Within HSE03, rhombohedral Mn2Sr3O8 (R-3m) is found to have a net spin moment of 0.3 μ_B/atom.